First-principles data

Ru(0001), with a quarter layer of O in hcp hollows (2×2), surface O atom (bonded to 2 Ru, and to C of the adsorbate; 0.5 Å above the adsorbate-free surface's top heavy atom) beside intact adsorbed hexafluorobutadiene, coverage 0.99 per nm² by r2SCAN ΔSCF on r2SCAN+rVV10 geometries (remark: its lab check passed, but had no case like this; at best metastable, as a reacted form is lower; a bond of the surface opens) -> EB(O 1s) (EF = 0, calibrated to one experimental line) 531.19 eV
SiO2 (amorphous, 4.1 surface OH per nm²), surface O atom (bonded to H and Si, and to Al of the adsorbate; donating an H bond to O; 0.1 Å below the adsorbate-free surface's top heavy atom) beside intact adsorbed AlMe3, at a coverage of 0.69/nm² by HSE06 ΔSCF on r2SCAN+rVV10 geometries (remark: its lab check passed, but had no case like this; one small patch, and a learned potential made the glass; the surface is metastable, as it has a lower form; at best metastable, as a reacted form is lower) -> O 1s binding energy (referenced to the vacuum level of the adsorbate-free surface, calibrated to one measured line) 538.72 eV, O 1s chemical shift referenced to the substrate's own O 1s line 0.55 eV
hydroxylated α-Al2O3(1-102) surface with 4.1 terminal and 4.1 bridging OH groups per nm², surface O atom (bonded to 4 Al; 2.3 Å below the surface's top heavy atom; one of 10 alike) by r2SCAN ΔSCF on r2SCAN+rVV10 geometries -> O 1s binding energy (referenced to the vacuum level, calibrated to one measured line) 535.87 eV, O 1s chemical shift referenced to the substrate's own O 1s line 0.05 eV, O 1s BE shift from the substrate line (initial-state part only) 0.04 eV, O 1s XPS shift due to final-state effects, measured from the substrate's own peak 0.01 eV
bare monoclinic ZrO2(-111), surface O atom (bonded to H and 2 Zr; 0.1 Å above the adsorbate-free surface's top heavy atom) beside reacted HBr (split into Br (on Zr) and H (on O)), coverage 0.75 per nm² by HSE06 ΔSCF on r2SCAN+rVV10 geometries (remark: its lab check passed, but had no case like this; other products may be lower) -> O 1s binding energy (referenced to the vacuum level of the adsorbate-free surface, calibrated to one measured line) 536.67 eV, O 1s chemical shift referenced to the substrate's own O 1s line 1.49 eV
hydroxylated m-HfO2(-111) slab with 2.3 singly coordinated and 2.3 bridge-bonded OH groups per nm² of surface, surface O atom (bonded to Hf, and to Ti of the adsorbate; accepting an H bond from O; level with the adsorbate-free surface's top heavy atom) beside the adsorbed product of the step O-H* + Ti(OiPr)4 → O-Ti(OiPr)3* + iPrOH, at a coverage of 0.76/nm² by r2SCAN ΔSCF on r2SCAN+rVV10 geometries (remark: its lab check passed, but had no case like this; the product may have lower forms) -> O 1s binding energy (referenced to the vacuum level of the adsorbate-free surface, calibrated to one measured line) 535.06 eV, O 1s chemical shift referenced to the substrate's own O 1s line -0.14 eV, O 1s BE shift from the substrate line (initial-state part only) 0.02 eV, O 1s XPS shift due to final-state effects, measured from the substrate's own peak -0.16 eV
InGaZnO4 (amorphous, 6.9 surface OH per nm²), O atom (in AlClHO; bonded to H and Al, and to Zn of the surface) of the adsorbed product of the step O-AlMeCl* + H2O → O-AlCl(OH)* + CH4 (earlier: AlMe2Cl monomer binds at O-H and loses Me as CH4), at a coverage of 0.86/nm² by r2SCAN ΔSCF on r2SCAN+rVV10 geometries (remark: its lab check passed, but had no case like this; one small patch, and a learned potential made the glass; the surface is metastable, as it has a lower form; the product may have lower forms) -> O 1s binding energy (referenced to the vacuum level of the adsorbate-free surface, calibrated to one measured line) 537.19 eV, O 1s chemical shift referenced to the substrate's own O 1s line 2.64 eV, O 1s BE shift from the substrate line (initial-state part only) 0.79 eV, O 1s XPS shift due to final-state effects, measured from the substrate's own peak 1.85 eV
bare W(110) slab, O atom (in C6H15O3Si; bonded to C and Si, and to W of the surface; one of 2 alike) of reacted Si(OEt)4 (split into C6H15O3Si (on W) and C2H5O (on W)), at a coverage of 0.88/nm² by RPBE ΔSCF on r2SCAN+rVV10 geometries (remark: its lab check passed, but had no case like this; other products may be lower) -> EB(O 1s) (EF = 0, calibrated to one experimental line) 532.20 eV
bare NiSi (010) substrate (Pnma axes, b < a, c), O atom (in CO; bonded to C) of reacted Mo(CO)6 (split into C5MoO5 (on Ni and Si) and CO (on Ni)), at a coverage of 0.89/nm² by PBEsol ΔSCF on r2SCAN+rVV10 geometries (remark: its lab check passed, but had no case like this; the thin slab distorts; the surface is metastable, as it has a lower form; other products may be lower) -> EB(O 1s) (EF = 0, calibrated to one experimental line) 532.82 eV
m-HfO2(001) on a-SiO2, mean line of the regular O atoms inside the amorphous SiO2 in a stack by r2SCAN ΔSCF on HSE06 geometries (remark: one small model of the interface; includes this model's interface dipole) -> core-level O 1s binding energy (from the valence band maximum of monoclinic HfO2, calibrated to one measured line) 530.00 eV
4H-SiC(0001), with one OH on each top Si atom, surface O atom (bonded to H and Si, and to Al of the adsorbate; level with the adsorbate-free surface's top heavy atom; one of 3 alike) beside intact adsorbed AlCl3, coverage 1.02 per nm² by PBEsol ΔSCF on r2SCAN+rVV10 geometries (remark: its lab check passed, but had no case like this; an idealized termination) -> O 1s binding energy (referenced to the vacuum level of the adsorbate-free surface, calibrated to one measured line) 537.65 eV
bare TiN(100), O atom (bonded to C; 5.3 Å above the adsorbate-free surface's top heavy atom) of intact adsorbed Mo(CO)6, coverage 0.86 per nm² by RPBE ΔSCF on r2SCAN+rVV10 geometries (remark: its lab check passed, but had no case like this; a charge-transfer final state, so the main line may lie higher) -> EB(O 1s) (EF = 0, calibrated to one experimental line) 533.51 eV
Mo(110)/a-Al2O3/Mo(110) (+6.2 O/nm²), added O atom (bonded to 3 Al at 1.75 to 1.91 Å; 3.5 Å into the amorphous Al2O3 from the electrode's outer plane) at interstitial O (3.5 Å into the amorphous Al2O3 from the electrode's outer plane) in a stack by LAK ΔSCF on r2SCAN geometries (remark: atoms' shifts narrowly missed their lab check; one small model of the interface; the stack has a lower, rebuilt form; includes a wider rearrangement of the stack; the oxide's binding energies are probably too high) -> EB(O 1s) relative to EF, calibrated to one measured peak 531.68 eV
Si(100)-(2×1), with one Cl on each dimer atom, O atom (in O4Ru; bonded to Ru, and to 2 Si of the surface; O-Ru 2.26 Å, O-surface Si 1.65 to 1.72 Å; one of 2 alike) of reacted RuO4 (split into Ru (on Si) and 4 × O (on Si)), coverage 0.85 per nm² by r2SCAN ΔSCF on r2SCAN+rVV10 geometries (remark: its lab check passed, but had no case like this; other products may be lower; less sure, as electrons probably drifted into a level that the hole pulls down) -> O 1s binding energy (referenced to the vacuum level of the adsorbate-free surface, calibrated to one measured line) 537.39 eV
bare Mo(110) slab, O atom (in CH3OS; bonded to S, and to Mo of the surface) of reacted MeSO3H (split into CH3OS (on Mo), O (on Mo) and OH (on Mo)), at a coverage of 0.89/nm² by PBEsol ΔSCF on r2SCAN+rVV10 geometries (remark: its lab check passed, but had no case like this; other products may be lower) -> EB(O 1s) (EF = 0, calibrated to one experimental line) 530.76 eV
Ir(111), with a quarter layer of O in fcc hollows (2×2), surface O atom (bonded to 2 Ir, and to B of the adsorbate; 0.3 Å above the adsorbate-free surface's top heavy atom) beside intact adsorbed BF3, coverage 0.98 per nm² by r2SCAN ΔSCF on r2SCAN+rVV10 geometries (remark: its lab check passed, but had no case like this; a bond of the surface opens) -> EB(O 1s) (EF = 0, calibrated to one experimental line) 529.89 eV
monoclinic ZrO2(010) between TiN(001) electrodes with 5.5 more O per nm², added O atom (bonded to 5 Ti at 2.05 to 2.24 Å; 2.4 Å into the electrode from the electrode's outer plane) at interstitial O (2.4 Å into the electrode from the electrode's outer plane) in a stack by PBEsol ΔSCF on r2SCAN geometries (remark: atoms' shifts narrowly missed their lab check; one small model of the interface; includes a wider rearrangement of the stack; atoms move off their sites) -> EB(O 1s) relative to EF, calibrated to one measured peak 530.80 eV